Task: estimate the r2SCAN+U result for monoclinic Ga3Pu(BO3)4 [C2].
Answer: nearest-neighbour bond length d(B–O) 1.36 Å, nearest-neighbour bond length d(Ga–O) 1.92 Å and nearest-neighbour bond length d(Pu–O) 2.38 Å

Task: estimate the r2SCAN result for tetragonal SrMgSn [P4/nmm].
Answer: nearest-neighbour bond length d(Mg–Sn) 2.99 Å and nearest-neighbour bond length d(Sr–Sn) 3.48 Å

Q: What does r2SCAN give for TaNiIrZn [F-43m]?
A: The nearest-neighbour bond length d(Ni–Zn) is 2.64 Å, the nearest-neighbour bond length d(Ta–Ir) is 2.64 Å and the nearest-neighbour bond length d(Ta–Ni) is 2.64 Å.

Task: estimate the r2SCAN+rVV10 result for monoclinic C13H8N2OTe [C2].
Answer: nearest-neighbour bond length d(C–H) 1.08 Å, nearest-neighbour bond length d(C–O) 1.23 Å, nearest-neighbour bond length d(C–N) 1.32 Å, first-neighbor distance r(C–C) 1.36 Å and nearest-neighbour bond length d(N–Te) 2.00 Å

Task: estimate the r2SCAN+rVV10 result for Sr2ScZrAs4 [P2/m].
Answer: nearest-neighbour bond length d(Zr–As) 2.75 Å, nearest-neighbour bond length d(Sc–As) 2.77 Å and nearest-neighbour bond length d(Sr–As) 3.08 Å

Q: What does r2SCAN+rVV10 give for tetragonal RbSrI2Cl [P4/mmm]?
A: The nearest-neighbour bond length d(Sr–Cl) is 2.77 Å, the nearest-neighbour bond length d(Sr–I) is 3.20 Å and the nearest-neighbour bond length d(Rb–I) is 4.23 Å.

Q: What does r2SCAN give for tetragonal BaLa4Ag5 [P4/mmm]?
A: The nearest-neighbour bond length d(La–Ag) is 3.22 Å and the nearest-neighbour bond length d(Ba–Ag) is 3.58 Å.

Q: What does r2SCAN give for FeSn4 [I4/mmm]?
A: The nearest-neighbour bond length d(Fe–Sn) is 2.73 Å.

Q: What does r2SCAN give for tetragonal La2FeCuN [P4/mmm]?
A: The nearest-neighbour bond length d(Fe–N) is 1.83 Å, the nearest-neighbour bond length d(La–N) is 2.63 Å and the nearest-neighbour bond length d(La–Cu) is 3.20 Å.

Task: estimate the r2SCAN result for Zr5FePb3 [P63/mcm].
Answer: nearest-neighbour bond length d(Zr–Fe) 2.67 Å, first-neighbor distance r(Zr–Zr) 2.96 Å and nearest-neighbour bond length d(Zr–Pb) 3.00 Å

Task: estimate the r2SCAN result for orthorhombic AgAl3 [Pmmn].
Answer: nearest-neighbour bond length d(Ag–Al) 2.75 Å and first-neighbor distance r(Al–Al) 2.80 Å

Task: estimate the r2SCAN result for orthorhombic LaNi2Zn [Pmmn].
Answer: nearest-neighbour bond length d(Ni–Zn) 2.44 Å and nearest-neighbour bond length d(La–Ni) 2.80 Å